DFT results

Calculations on Na2PtH4 in I4/mmm with derived from our DFT code (r²SCAN) and from the RPA on formation and cohesion (on PBE's orbitals) yield a shift in formation energy E_f due to the RPA correction of 0.07 eV atom⁻¹.
Calculations on half-Heusler ScPtSb in F-43m with derived from our DFT code (r²SCAN) and from the RPA on formation and cohesion (on PBE's orbitals) yield a shift in formation energy E_f due to the RPA correction of 0.06 eV atom⁻¹.
Calculations on WC-type VN in P-6m2 with derived from our DFT code (LDA) and from the RPA on formation and cohesion (on PBE's orbitals) yield a shift in formation energy E_f due to the RPA correction of 0.46 eV atom⁻¹.
With derived from our DFT code (r²SCAN) and from the RPA on formation and cohesion (on PBE's orbitals), we obtain for B2 TiRu in Pm-3m a shift in formation energy E_f due to the RPA correction of 0.06 eV atom⁻¹.
With derived from our DFT code (PBEsol) and from the RPA on formation and cohesion (on PBE's orbitals), we obtain for MgNiH3 in Pm-3m a shift in formation energy E_f due to the RPA correction of 0.15 eV atom⁻¹.
With derived from our DFT code (r²SCAN) and from the RPA on formation and cohesion (on PBE's orbitals), we obtain for perovskite SrPdH3 a shift in formation energy E_f due to the RPA correction of 0.10 eV atom⁻¹.
With derived from ABINIT (r²SCAN) and from the RPA on formation and cohesion (on PBE's orbitals), we obtain for rocksalt TiC a shift in formation energy E_f due to the RPA correction of 0.03 eV atom⁻¹.
Calculations on BaAlH5 in Pna21 with derived from our DFT code (r²SCAN) and from the RPA on formation and cohesion (on PBE's orbitals) yield a shift in formation energy E_f due to the RPA correction of 0.02 eV atom⁻¹.
Calculations on Cs3(B12H12)Br in R-3m with derived from our DFT code (r²SCAN) and from the RPA on formation and cohesion (on PBE's orbitals) yield a shift in formation energy E_f due to the RPA correction of 0.02 eV atom⁻¹.